[r2SCAN-D4//ωB97X-D3(BJ)] gas-phase dissociation MeNHNH2 → NHMe + NH2, parent molecule: methylhydrazine (remark: not checked against measurements): bond strength (BDE, 0 K) = 2.36 eV
[PBE0-D3(BJ)//ωB97X-D3(BJ)] HfOI₂ → HfI₂ + O (gas phase) (remark: not checked against measurements): bond strength (BDE, 0 K) = 7.37 eV
[ωB97M-V//ωB97X-D3(BJ)] YCl₂(SH) → YCl₂ + SH (gas phase) (remark: not checked against measurements): bond strength (BDE, 0 K) = 4.06 eV
[ωB97M-V//ωB97X-D3(BJ)] HOCH₂CH₂OH → CH₂CH₂OH + OH (gas phase), parent molecule: ethylene glycol (remark: not checked against measurements): bond strength (BDE, 0 K) = 4.05 eV
[PBE0-D3(BJ)//ωB97X-D3(BJ)] ReOF₄ → ReF₄ + O (gas phase) (remark: not checked against measurements): bond strength (BDE, 0 K) = 6.11 eV
[r2SCAN-D4//ωB97X-D3(BJ)] gas-phase dissociation nacnac → CH3NC(CH3)CHC(CH3)NCH2 + H, parent molecule: the neutral radical of the N,N'-dimethyl-2,4-pentanediiminato ligand (remark: not checked against measurements): bond strength (BDE, 0 K) = 2.30 eV
[ωB97M-V//ωB97X-D3(BJ)] AsFBr₂ → AsBr₂ + F (gas phase) (remark: not checked against measurements): bond strength (BDE, 0 K) = 4.41 eV
[r2SCAN-D4//ωB97X-D3(BJ)] the gas-phase dissociation SiMeI2 → SiMeI + I (remark: not checked against measurements): bond strength (BDE, 0 K) = 2.24 eV
[PBE0-D3(BJ)//ωB97X-D3(BJ)] gas-phase dissociation GaMe(NH2)2 → GaMe(NH2) + NH2 (remark: not checked against measurements): bond strength (BDE, 0 K) = 3.74 eV
[PBE0-D3(BJ)//ωB97X-D3(BJ)] gas-phase dissociation MoCl4(OiPr) → MoCl4 + OiPr (remark: not checked against measurements): bond strength (BDE, 0 K) = 2.33 eV
[ωB97M-V//ωB97X-D3(BJ)] the gas-phase dissociation GeFBr → GeBr + F (remark: not checked against measurements): bond strength (BDE, 0 K) = 5.37 eV
[ωB97M-V//ωB97X-D3(BJ)] gas-phase dissociation GaMe2(OtBu) → GaMe(OtBu) + CH3 (remark: not checked against measurements): bond strength (BDE, 0 K) = 3.17 eV
[CCSD(T)//ωB97X-D3(BJ)] gas-phase dissociation GaH3(OMe2) → GaH2(OMe2) + H (remark: not checked against measurements): bond strength (BDE, 0 K) = 3.56 eV
[B2GP-PLYP-D3(BJ)//ωB97X-D3(BJ)] WO₂H₂ → WO₂H + H (gas phase) (remark: not checked against measurements): bond strength (BDE, 0 K) = 3.42 eV
[CCSD(T)//ωB97X-D3(BJ)] ReI₂ → ReI + I (gas phase) (remark: not checked against measurements; a ground state's spin is unsure): bond strength (BDE, 0 K) = 3.28 eV
[ωB97M-V//ωB97X-D3(BJ)] gas-phase dissociation MoCl2(OEt) → MoCl2 + OEt (remark: not checked against measurements; a structure keeps a stray imaginary mode): bond strength (BDE, 0 K) = 3.81 eV